DFT results

decomposition of adsorbed MoO(OH) to adsorbed MoO and OH over the Mo/N-terminated (001) surface of β-Mo₂N by RPBE//rev-vdW-DF2 (remark: this method puts whole depositions too far uphill) → ΔEr (each adsorbed species calculated separately) 1.39 eV
hydroxylated anatase TiO₂(001) surface (4.7 terminal OH/nm²), surface O atom (bonded to Ti, and to Ti of the adsorbate; 0.2 Å below the adsorbate-free surface's top heavy atom) beside the adsorbed product of the step O-H* + Ti(OiPr)4 → O-Ti(OiPr)3* + iPrOH, coverage 0.78 per nm² by r2SCAN+rVV10 (remark: the real surface's full reconstruction is left out; the product may have lower forms) → O–Ti bond length 1.73 Å, O–Ti bond length to the adsorbate 1.92 Å
H-covered Si(001)-2×1 with unrebonded SB steps, reaction Si2H6(g) + H* → SiH3* + SiH4(g) (exchange with a surface group; the molecule's Si atom gives one of its own H atoms to the leaving group, and takes the surface's) at a surface Si atom at a step's edge, 4.73 nm² cell by transition-state theory on rev-vdW-DF2//r2SCAN+rVV10 (remark: not checked against measurements) → lg(r/s⁻¹) per free surface site, gas → TS, 1 Torr, 400 °C -8.0, lg(r/s⁻¹) per free surface site, gas → TS, 1 Torr, 600 °C -5.5, lg(r/s⁻¹) per free surface site, gas → TS, 1 Torr, 800 °C -3.9, lg(r/s⁻¹) per free surface site, gas → TS, 1 Torr, 1000 °C -2.8, log10[k(400 °C)/s⁻¹], starting from the adsorbed state 0.0, log10[k(600 °C)/s⁻¹], starting from the adsorbed state 2.7
a free-standing (101) film of 3 cation layers cut from tetragonal (P42/nmc) HfO2, indexed on a 3.6 × 3.6 × 5.2 Å cell, with 4 × (O replaced by 2 F) on each face per 45 Å² cell by r2SCAN+rVV10 (remark: not checked against measurements; it may have no barrier to the lower form; only metastable) → mean bond distance from surface O to its 3 nearest-neighbor cations 2.14 Å, average net atomic charge (Bader) of surface oxygen with 3 cation neighbors -1.32 e
low quartz (O₂Si), B–S complex (BSi–SO), charge -1, C1 symmetry by RPBE at r2SCAN's lattice → mean separation of the defect's boron atom from 3 neighbouring oxygen atoms 1.456 Å
amorphous In-Ga-Zn oxide (In:Ga:Zn = 1:1:2), O atom (bonded to 2 Ga and 1 Zn; 2.60 Å from the defect) at interstitial H (charge -1; as H on metal; nearest metals Zn at 1.7 Å, Zn at 1.8 Å, Ga at 2.2 Å, Zn at 2.9 Å and Zn at 3.1 Å) by r²SCAN (remark: such values missed their lab check; a learned potential made the glass; usually not the lowest form at this charge; includes a lasting rearrangement of the glass) → nuclear quadrupole coupling constant C_Q of ¹⁷O 5.54 MHz, asymmetry ηQ of the quadrupole coupling tensor 0.67
the gas-phase dissociative ionization e⁻ + BMe2(OEt) → BMe2 + OEt⁺ (rearranged) + 2 e⁻ by r2SCAN-D4//ωB97X-D3(BJ) (remark: not checked against measurements) → thermochemical threshold at 0 K 11.89 eV
InGaZnO₄ (amorphous), O atom (neighbours Zn at 2.02 Å (which has 4 O), In at 2.11 Å (5 O), In at 2.12 Å (5 O), In at 2.27 Å (5 O); 2.54 Å from the defect) at an O vacancy (charge +2; the missing O was bonded to 3 In; nearest metals In at 2.1 Å, In at 2.2 Å, In at 2.2 Å, Zn at 3.0 Å and In at 3.2 Å) by LAK on r2SCAN geometries (remark: such values missed their lab check; a learned potential made the glass) → nuclear quadrupole coupling constant C_Q of ¹⁷O 2.55 MHz, asymmetry ηQ of the quadrupole coupling tensor 0.63